When Al₄Ga₂PAs₂Sb₃ (No. 6) is calculated with hybrid DFT (HSE06) (remark: doubtful: it includes the strain energy of another functional's geometry), the mixing enthalpy with respect to Pm Ga₆PAs₂Sb₃ and Pm Al₆PAs₂Sb₃ is 6.364 meV atom⁻¹.